Compound, Space group, Theory, Bulk elastic modulus [GPa]
Hf₃ReOs₃Ir₉ intermetallic, #225, r²SCAN, 316
ZrMnSi (zirconium manganese silicide), #189, r²SCAN, 128
Cr₇MnSi₁₆ (chromium manganese silicide), #123, r²SCAN, 211
MgCu₄Sb (magnesium copper antimonide), #216, r²SCAN, 108